DFT results

Crystal, Symmetry, System, Method, Remark, Result
"bare, unpassivated NiSi(010) (space group No. 62, Pnma setting, b shortest)", -, "C atom (bonded to 2 O and C, and to Si of the surface) of intact adsorbed acetic acid, coverage = 0.89/nm2", PBEsol ΔSCF on r²SCAN+rVV10 geometries, "not checked against measurements; the thin slab distorts; the surface is metastable, as it has a lower form; at best metastable, as a reacted form is lower", C 1s binding energy shift with respect to C bound to 2 O and another C in gaseous AcOH (adsorbate-free surface's work function added) -3.51 eV
α-cristobalite SiO2(101) with 4.9 single silanols per nm², -, "C atom (in C12H30HfN3; bonded to 2 H, N and C; one of 6 alike) of the adsorbed product of the step O-H* + Hf(NEt2)4 → O-Hf(NEt2)3* + HNEt2, coverage 0.61 per nm²", r²SCAN ΔSCF on r²SCAN+rVV10 geometries, not checked against measurements; the product may have lower forms, "core-level C 1s binding-energy shift (relative to C bonded to 2 H, N and C in gaseous Hf(NEt2)4) -0.09 eV; initial-state part of the C 1s shift (relative to C bonded to 2 H, N and C in gaseous Hf(NEt2)4) 0.47 eV; final-state (screening) part of the C 1s shift (relative to C bonded to 2 H, N and C in gaseous Hf(NEt2)4) -0.56 eV"
β-Si₃N₄ (0001) with surface densities of 6.0 nm⁻² for NH₂ and 6.0 nm⁻² for NH, -, "C atom (in C4H14N3Zr; bonded to 3 H and N; one of 4 alike) of the adsorbed product of the step N-Zr(NMe2)3* + NH3 → N-Zr(NH2)(NMe2)2* + HNMe2 (earlier: Zr(NMe2)4 binds at N-H and loses NMe2 as HNMe2), coverage = 0.67/nm2", PBEsol ΔSCF on r²SCAN+rVV10 geometries, not checked against measurements; the product may have lower forms, C 1s binding energy shift with respect to C bound to 3 H and one N in gas-phase TDMAZr -1.76 eV
clean Ge(100)-p(2×2) with buckled dimers, -, "C atom (bonded to 3 H and O) of intact adsorbed MeOH, coverage = 0.78/nm2", HSE06 ΔSCF on r²SCAN+rVV10 geometries, "not checked against measurements; less sure, as electrons probably drifted into a level that the hole pulls down", C 1s BE shift referenced to C with 3 H and one O as bonded neighbours in methanol vapour -0.76 eV
(001)-oriented anatase TiO₂ after surface hydroxylation (4.7 × 10¹⁴ terminal OH groups/cm²), -, "C atom (in C6H19N2Si, which has no bond to the surface; bonded to 3 H and Si; C-Si 1.85 Å) of reacted SiMe2(NMe2)2 (turned into C6H19N2Si (with H from the slab, with no bond to the surface)), coverage = 0.78/nm2", PBEsol ΔSCF on r²SCAN+rVV10 geometries, not checked against measurements; the real surface's full reconstruction is left out; other products may be lower, C 1s core-level binding energy minus that of C bonded to 3 H and one Si in SiMe2(NMe2)2(g) 0.82 eV
SiO2 on the polar faces of 4H-SiC (model 4), -, C atom (bonded to 3 Si at 1.78 to 1.79 Å; 2.1 Å from the defect's centre; 6.0 Å into the 4H-SiC from the interface at the C face (000-1) of 4H-SiC) at a Si vacancy (charge -3; spin moment 1 μB; 3.9 Å into the 4H-SiC from the interface at the C face (000-1) of 4H-SiC) in a stack, r²SCAN ΔSCF on HSE06 geometries, atoms' shifts narrowly missed their lab check; one small model of the interface; the mean of any spin-split line, change in the same atom's C 1s binding energy on introducing the defect -3.00 eV
O(2×1)/Mo(110) with threefold-hollow adsorption at θ_O = 0.5, -, "C atom (bonded to 3 H and O) of intact adsorbed MeOH, coverage = 0.89/nm2", RPBE ΔSCF on r²SCAN+rVV10 geometries, not checked against measurements, "core-level C 1s binding-energy shift (relative to C bonded to 3 H and O in gaseous MeOH, after adding the adsorbate-free surface's work function) -0.84 eV"
clean RuAl(110), -, "C atom (bonded to 3 H and C) of intact adsorbed BuSH, coverage = 1.00/nm2", r²SCAN ΔSCF on r²SCAN+rVV10 geometries, "not checked against measurements; at best metastable, as a reacted form is lower", "core-level C 1s binding-energy shift (relative to C bonded to 3 H and C in gaseous BuSH, after adding the adsorbate-free surface's work function) -1.35 eV; initial-state part of the C 1s shift (relative to C bonded to 3 H and C in gaseous BuSH, after adding the adsorbate-free surface's work function) 1.14 eV; final-state (screening) part of the C 1s shift (relative to C bonded to 3 H and C in gaseous BuSH, after adding the adsorbate-free surface's work function) -2.49 eV"
clean Rh(111) surface, -, "C atom (bonded to H and 2 C, and to 2 Rh of the surface) of intact adsorbed Ru(EtCp)2, coverage = 1.01/nm2", PBEsol ΔSCF on r²SCAN+rVV10 geometries, "not checked against measurements; partly dissociated, with a bond stretched by over 18%", "C 1s core-level shift (CLS), vacuum-aligned by adding the adsorbate-free surface's work function, referenced to C bonded to H, 2 C and Ru in an isolated Ru(EtCp)2 molecule (heavy-neighbour distances 1.43, 1.43 and 2.18 Å) -0.15 eV"
Si-I, -, "B_Si–Cᵢ pair, charge +1, atom: C with 1 B at 1.42 Å and 3 Si at 2.04 to 2.05 Å, part of the defect", HSE06 ΔSCF on r²SCAN geometries, such values missed their lab check; one k-point can split like atoms by about 0.3 eV, C 1s XPS chemical shift vs. C on the Si site (q = 0) 0.22 eV
corundum (Al₂O₃), -, "C_Al–C_Al pair, charge -2, atom: C with 1 C at 1.31 Å and 2 O at 1.32 to 1.42 Å, part of the defect", PBEsol ΔSCF on r²SCAN geometries, "such values missed their lab check; less sure, as charge may have moved towards the hole", C 1s XPS chemical shift vs. C on the Al site (q = +1) -5.25 eV
clean Ir(111) surface, -, "C atom (in C2H5; bonded to 2 H and C, and to Ir of the surface; one of 2 alike) of the adsorbed product of the step ZnEt* → Zn* + Et* (earlier: ZnEt2 dissociates at its bond to Et), coverage = 0.98/nm2", RPBE ΔSCF on r²SCAN+rVV10 geometries, not checked against measurements; the product may have lower forms, "C 1s binding energy plus adsorbate-free surface work function, minus the 1s binding energy of C bonded to 3 H and C in gaseous diethylzinc -1.93 eV"
clean Ru(0001) surface, -, "C atom (bonded to 3 H and C) of intact adsorbed BuOH, coverage = 0.99/nm2", r²SCAN ΔSCF on r²SCAN+rVV10 geometries, not checked against measurements, "core-level C 1s binding-energy shift (relative to C bonded to 3 H and C in gaseous BuOH, after adding the adsorbate-free surface's work function) -0.94 eV; initial-state part of the C 1s shift (relative to C bonded to 3 H and C in gaseous BuOH, after adding the adsorbate-free surface's work function) 1.25 eV; final-state (screening) part of the C 1s shift (relative to C bonded to 3 H and C in gaseous BuOH, after adding the adsorbate-free surface's work function) -2.19 eV"
clean Pt(111) surface, -, "C atom (in C3H9Si; bonded to 3 H and Si; one of 3 alike) of reacted SiMe3Cl (split into C3H9Si (on Pt) and Cl (on Pt)), coverage = 0.94/nm2", RPBE ΔSCF on r²SCAN+rVV10 geometries, not checked against measurements; other products may be lower, C 1s core-level shift relative to C bonded to 3 H and Si in gas-phase SiMe3Cl (adsorbate-free surface's work function added) -1.57 eV
clean m-HfO₂(1̄11), -, "C atom (bonded to 3 H and N; C-N 1.46 Å) of intact adsorbed Hf(NMe2)4, coverage = 0.76/nm2", r²SCAN ΔSCF on r²SCAN+rVV10 geometries, not checked against measurements, "C 1s core-level shift with respect to C bound to 3 H and N in gas-phase Hf(NMe2)4 -0.14 eV; C 1s core-level shift in the initial-state approximation, referenced to C bonded to 3 H and N in gas-phase Hf[N(CH3)2]4 1.26 eV; final-state contribution to the C 1s binding energy shift relative to C bonded to 3 H and N in gas-phase Hf(NMe2)4 -1.40 eV"
clean TiN(100), -, "C atom (bonded to 3 H and N; one of 8 alike) of intact adsorbed Zr(NMe2)4, coverage = 0.86/nm2", r²SCAN ΔSCF on r²SCAN+rVV10 geometries, not checked against measurements; the hole is probably overscreened in this small cell, "shift in carbon 1s binding energy from that of carbon bonded to 3 H and N in gaseous tetrakis(dimethylamino)zirconium, after addition of the adsorbate-free surface's work function -1.59 eV; final-state (screening) part of the C 1s shift (relative to C bonded to 3 H and N in gaseous Zr(NMe2)4, after adding the adsorbate-free surface's work function) -1.93 eV"
clean Ta(110) surface, -, "C atom (in C2H5S; bonded to 3 H and C) of reacted EtSH (split into C2H5S (on Ta) and H (on Ta)), coverage = 0.81/nm2", r²SCAN ΔSCF on r²SCAN+rVV10 geometries, not checked against measurements; other products may be lower, "core-level C 1s binding-energy shift (relative to C bonded to 3 H and C in gaseous EtSH, after adding the adsorbate-free surface's work function) -0.88 eV; initial-state part of the C 1s shift (relative to C bonded to 3 H and C in gaseous EtSH, after adding the adsorbate-free surface's work function) 1.06 eV; final-state (screening) part of the C 1s shift (relative to C bonded to 3 H and C in gaseous EtSH, after adding the adsorbate-free surface's work function) -1.94 eV"
clean W(110) surface, -, "C atom (bonded to 2 C, and to 3 W of the surface; one of 2 alike) of intact adsorbed 3-hexyne, coverage = 0.88/nm2", PBEsol ΔSCF on r²SCAN+rVV10 geometries, not checked against measurements, "core-level C 1s binding-energy shift (relative to C bonded to 2 C in gaseous hexyne, after adding the adsorbate-free surface's work function) -0.74 eV"
HfZrO₄, Pc, "C_O–F_O pair, polar orthorhombic phase, Hf and Zr in alternate (001) planes, charge +1, on the O site with 2 Zr at 2.04 to 2.16 Å and 1 Hf at 2.13 Å and the O site with 2 Hf at 2.04 to 2.13 Å and 1 Zr at 2.17 Å, atom: C with 1 O at 1.60 Å, 2 Zr at 2.15 to 2.17 Å and 2 Hf at 2.28 to 2.77 Å, part of the defect", PBEsol ΔSCF on r²SCAN geometries, such values missed their lab check, C 1s XPS chemical shift vs. C on the O site (q = -2) 2.59 eV